* surface site with coordination number 5 on α-AlF3(01-12), top Al atom (originally bonded to 5 F) carrying 2 CH3COO (the surface has 2 F fewer), periodic surface cell, 1.92 nm² in area: r2SCAN+rVV10 (remark: a state may be metastable) Bader charge on Al 2.65 e, total ligand charge by Bader partitioning -1.68 e, outward relaxation of the Al atom 0.22 angstrom, shortest surface bond of the Al atom 1.78 angstrom, number of remaining Al–surface bonds 4